- cubic SrMoO3 (Pm-3m): RPBE (remark: doubtful: it includes the strain energy of another functional's geometry) energy of formation -2.22 eV/atom; vs observed: formation enthalpy -306 kcal/mol (298 K)
- monoclinic Ni5Pt3Ge3Si5 (No. 6): PBEsol energy of formation -0.55 eV/atom
- orthorhombic ordered Sn0.5Si0.5O2 (No. 22): r²SCAN (remark: doubtful: it includes the strain energy of another functional's geometry) energy of formation -2.20 eV/atom
- orthorhombic Zr3SiO8 (No. 47): LAK (remark: doubtful: it includes the strain energy of another functional's geometry) energy of formation -3.12 eV/atom
- tetragonal SnCuAg (No. 139): PET-OMAD-S (machine-learned potential) energy of formation 0.02 eV/atom
- Er2CoS4 (Fd-3m): PBE energy of formation -1.73 eV/atom
- rhombohedral RuCo3Si4 (No. 146): MACE-MPA-0 (machine-learned potential) energy of formation -0.61 eV/atom
- PbAsSe, sheet: PET-OMAD-S (machine-learned potential) energy of formation 0.11 eV/atom
- rhombohedral Nb2CGe (No. 166): PBE energy of formation -0.48 eV/atom
- cubic In4CN3 (No. 221): PET-MAD-S 1.6 (machine-learned potential) energy of formation 0.42 eV/atom
- orthorhombic NiCo3Si8 (No. 47): LDA energy of formation -0.59 eV/atom
- PbHgSeTe (P3m1): PET-MAD-S 1.6 (machine-learned potential) energy of formation -0.27 eV/atom
- trigonal BiSnBr (No. 156): PBE+D3(BJ) energy of formation -0.19 eV/atom
- monoclinic In2GeSiO7 (No. 8): PW91 (remark: doubtful: it includes the strain energy of another functional's geometry) energy of formation -1.89 eV/atom
- orthorhombic PbCsF2I (No. 47): PBE energy of formation -2.04 eV/atom
- HfZrO4 (P2/c): SevenNet-l3i5+D3(BJ) (machine-learned potential) energy of formation -3.47 eV/atom
- TaNbN2 (P-6): r2SCAN+rVV10+SOC energy of formation -1.41 eV/atom
- orthorhombic NiRu3Si8 (No. 65): PBEsol energy of formation -0.37 eV/atom
- Ni16Mn6Si7 G-phase: PBE energy of formation -0.42 eV/atom
- rhombohedral Sc5N3P2 (No. 166): LDA energy of formation -1.89 eV/atom
- monoclinic ordered Ga0.25Al0.75N (No. 9): WC (remark: doubtful: it includes the strain energy of another functional's geometry) energy of formation -1.42 eV/atom
- In4GaPAs4 (I4mm): PET-OMat-S (machine-learned potential) energy of formation -0.01 eV/atom
- ZnTe (P63/mmc): r²SCAN (remark: doubtful: it includes the strain energy of another functional's geometry) energy of formation -0.21 eV/atom; vs observed: ZnTe (F-43m): formation enthalpy -28.5 kcal/mol (298 K)
- tetragonal Ta2Al2Pb3BaO12 (No. 107): r2SCAN+rVV10 energy of formation -2.70 eV/atom
- monoclinic Sb2Cr4O11 (No. 12): PBE+U energy of formation -1.84 eV/atom
- L12 Co3Pd: PBE energy of formation 0.07 eV/atom
- Sr2ZrTaO6 (P4/mmm): PBE (remark: doubtful: it includes the strain energy of another functional's geometry) energy of formation -3.08 eV/atom
- cubic double perovskite BiBaO3: PBE energy of formation -1.75 eV/atom
- monoclinic NiFeCl4 (No. 12): rev-vdW-DF2 energy of formation -0.79 eV/atom
- orthorhombic TiSnPb2O6 (No. 25): PBE energy of formation -1.83 eV/atom
- trigonal Zn6P3BrCl2 (No. 157): r2SCAN+D3(BJ) energy of formation -0.55 eV/atom
- monoclinic Hf6CN5 (No. 12): r²SCAN (remark: doubtful: it includes the strain energy of another functional's geometry) energy of formation -1.89 eV/atom